Calculated properties

α-quartz germanium(IV) oxide (P3_121), substitutional Al impurity at the Ge site paired with an O vacancy defect, charge 0, spin 1/2, about C1 symmetry, nucleus: O with 2 Ge at 1.74 to 1.76 Å, 1.76 Å from the atom with the most spin by DD-PBE0 on HSE06 geometries -> isotropic hyperfine interaction with the oxygen-17 nucleus -81.3 MHz, ¹⁷O anisotropic HFCC A_aniso (A∥ = A_iso + 2A_aniso) -12.0 MHz, eQV_zz/h at the ¹⁷O nucleus -7.83 MHz, net spin within the atom's Voronoi cell 0.074 electrons